Calculated properties

In3AlAs4 (space group #215), W_i, ordered alloy | r2SCAN+rVV10 | shortest W–Al bond length, q = +3: 2.75 Å | shortest W–As bond length, q = +1: 2.52 Å | shortest W–Al bond length, q = 0: 2.58 Å
zinc-blende AlAs (space group F-43m), interstitial W | DD-RSH-CAM | shortest W–Al bond length, q = +3: 2.69 Å | shortest W–Al bond length, q = +2: 2.56 Å | shortest W–Al bond length, q = +1: 2.54 Å | shortest W–Al bond length, q = 0: 2.53 Å